DFT results

We ran r²SCAN+rVV10 on 4H-SiC(0001):H (1 ML H on the top Si layer) after substitution of 6.1 H nm⁻² by Cl (0.98 nm² surface cell) (remark: on the hexagonally stacked one of this polytype's two terraces) and found that its number of back bonds broken in the simulation cell is 0.